Computed values

## tetragonal Al6Co5Rh (space group P4/mmm), Sn_Al defect (site 1 of 3), substitution level 1/24
LDA results
remark: doubtful: it includes the strain energy of another functional's geometry
substitutional energy: 2.03 eV

## trigonal AlB2 (space group P-3m1), Nb_Al defect, substitution level 1/18
r²SCAN+SOC results
substitutional energy: -1.84 eV

## monoclinic K₂SrCd₂O₄ (space group #12), Rb-for-K substitution, 1 in every 6 substituted
PET-OMat-S+D3(BJ) (machine-learned potential) results
substitutional energy: 0.19 eV

## wurtz-stannite CdCu2SiS4, Fe_Cu defect, substitution level 1/8
TM results
remark: doubtful: it includes the strain energy of another functional's geometry
substitutional energy: 0.77 eV